Simulation summary

Ag2LaSr [#123] | DFT (r2SCAN) | shortest La–Ag distance 3.24 Å | shortest Sr–Ag distance 3.46 Å
InY4Te3 [#65] | r2SCAN+rVV10 | L* 65 | CIELAB red-green coordinate a* 1 | b* value 6 | chroma C* 6
GaYRb2Si4O12 [#15] | DFT (r2SCAN) | me* 0.55 m_e
Zn7Mg4Sc [#156] | DFT (r2SCAN) | worst-axis ρ0λ 19.5 ×10⁻¹⁶ Ω m²
IrRhCoNb [#47] | DFT (r2SCAN) | abs(CQ) for Co 38.7 MHz | highest NQR transition frequency for Co 7.93 MHz | electric field gradient (EFG) Vzz at rhodium nuclei 6.50 ×10²¹ V/m² | η of the EFG at Rh 0.53
TiZrO4 [#13] | DFT (r2SCAN) | average Zr Bader charge 2.71 e | average Ti Bader charge 2.34 e | average O Bader charge -1.26 e
BaFe2Nb2P6O24 [#146] | r2SCAN+U | electric field gradient (EFG) Vzz at barium nuclei -22.4 ×10²¹ V/m² | η of the EFG at Ba 0.00 | abs(CQ) for Ba 128 MHz | highest NQR transition frequency for Ba 63.8 MHz
Co6Mn5Ge [#71] | DFT (r2SCAN) | μ0M 1.78 T | spin polarization at EF 99 %
Ba2Mn2TiSi2O13P [#2] | r2SCAN+U shifted to the HSE06 gap | refractive index at 589 nm for light polarized almost perpendicular to the bc plane 1.30 | refractive index (589 nm, nearly ⊥ ab plane) 1.86 | real part of the refractive index at 589 nm with the electric field 7° off the b axis 2.17
PaAcSr2O6 [#14] | r2SCAN + SOC | r2SCAN+SOC band gap 3.35 eV
Zn4Fe5 [#139] | DFT (r2SCAN) | Fermi-level density of states 0.55 per eV per atom
MnCr2MoO8 [Cmmm] | r2SCAN+U | Fermi-level density of states 0.27 per eV per atom